When GeSiCSn (space group I2_12_12_1, no. 24) (ε_[010] = -1%, uniaxial) is calculated with DFT-HSE06, the longest C bond length in the first coordination shell is 1.931 angstrom and the avg. transverse strain εT is 0.291 %.
We ran HSE06+D3 on C2N4O4Te3 (space group C2/c) (at 6 GPa) and found that its longest C bond length in the first coordination shell is 1.403 angstrom and its relative volume variation is -25.01 %.
When C4H8N10O8 (space group P-1, no. 2) (at 2 GPa) is calculated with r2SCAN+D3(BJ), the longest C bond length in the first coordination shell is 1.441 angstrom and the relative volume variation is -7.841 %.
We ran DFT-r2SCAN on FeMn5C2 (space group Pmn2_1, no. 31) (at 6 GPa) and found that its longest C bond length in the first coordination shell is 1.994 angstrom and its relative volume variation is -1.675 %.
When C16H28CuN2O2 (space group C2/c, no. 15) (-1.5% (100) biaxial strain) is calculated with HSE06+D3, the longest C bond length in the first coordination shell is 1.504 angstrom.
We ran HSE06+D3 on C5FeO5 (space group C2/c, no. 15) (at 2 GPa) and found that its longest C bond length in the first coordination shell is 1.146 angstrom and its relative volume variation is -12.91 %.
We ran r2SCAN+D3(BJ) on C5H4N2O2 (space group P21/m) (at 2 GPa) and found that its longest C bond length in the first coordination shell is 1.497 angstrom and its relative volume variation is -9.043 %.
When C6H6S6 (space group P2_1/c, no. 14) (ε_[010] = +2.4%, uniaxial) is calculated with HSE06+D3, the longest C bond length in the first coordination shell is 1.097 angstrom and the avg. transverse strain εT is -0.527 %.